compound & symmetry & case & theory & real part of the refractive index at 589 nm from HSE06 bands (provided the direct gap exceeds the photon energy) & optical birefringence at λ = 589 nm calculated from HSE06 bands (provided ħω is below the direct bandgap) \\
\hline
triclinic magnesium niobium oxide MgNb₆O₁₆ & #1 & wavelength: 589 & HSE06 with independent particles, at 589 nm & 2.27 & 0.195 \\